Computed values

Q: What does rev-vdW-DF2//r2SCAN+rVV10 give for the reaction O-BMe2* + NH3 → O-BMe(NH2)* + CH4 (co-reactant's ligand exchange; following O-H* + BMe3 → O-BMe2* + CH4; the grafted B is bonded to one O of the surface) on α-cristobalite SiO2(101) with 4.9 single silanols per nm² (1.63 nm² cell) (remark: not checked against measurements)?
A: The adsorption energy before reaction (negative if bound) is -0.97 eV, the reaction energy (from the separated reactants to the separated products) is -1.24 eV, the reaction energy (from the separated reactants to the separated products, at the best site found) is -1.38 eV, the reaction energy (from the separated reactants to the adsorbed products, before desorption) is -1.41 eV and the desorption energy of the gaseous product is 0.17 eV.